{"compound": "silver iodide AgI", "space_group": "P-3m1, No. 164", "system": "(20-21) surface", "method": "r2SCAN+rVV10", "surface energy σ [J m⁻²]": 0.2}
{"compound": "copper thorium titanium oxide Cu2ThTi2O7", "space_group": "Pnnm, No. 58", "system": "(110) surface", "method": "DFT (r2SCAN)", "surface energy σ [J m⁻²]": 1.1}